{"formula": "Ni2PdFe2Mn", "sg": "P4mm", "case": "(110) surface plane, 7.4 Å thin film", "xc": "r2SCAN", "net moment [μB per atom]": 1.98}
{"formula": "PtVTi2", "sg": "Ama2", "xc": "r2SCAN", "transverse speed of sound in a polycrystal [km/s]": 3.105, "elastic Debye temperature [K]": 417.9}
{"formula": "FeIr2", "sg": "P-3m1", "case": "(11-20) surface, 4.0 Å film", "xc": "HSE06", "work function [eV]": 4.68}
{"formula": "Cu2SiS3", "sg": "Fdd2", "case": "O substitutional on S (O_S) (site 3 of 3), 1-in-12 replacement", "xc": "r2SCAN", "substitution energy [eV]": -2.07}
{"formula": "chalcopyrite MgSiP2", "case": "Ir substitutional on Mg (Ir_Mg), 1-in-10 replacement", "xc": "vdW-DF-cx", "remark": "doubtful: the moment doesn't fit the electron count, so bands are partly filled on this k-mesh", "net spin moment of the cell [μB]": 0.549, "largest spin moment on one atom [μB]": 0.191}
{"formula": "GaInAsSb", "sg": "Cm", "case": "(010) surface plane, 4.3 Å thin film", "xc": "PBEsol", "electron affinity [eV]": 3.76}
{"formula": "NaH4O2I", "sg": "P-1", "case": "Se substitutional on I (Se_I), 1-in-6 replacement", "xc": "DD-RSH-CAM", "remark": "doubtful", "calculated widest gap near the Fermi level [eV]": 4.061}
{"formula": "Co5Pd4Ni", "sg": "P3m1", "case": "Pt substituting for Co (site 3 of 5), 20% Pt", "xc": "r2SCAN", "density of states within about 0.4 eV of the Fermi level [states/eV per atom]": 0.897, "spin polarisation near the Fermi level [%]": -65.14, "net spin moment of the cell [μB]": 10.24, "largest spin moment on one atom [μB]": 2.184}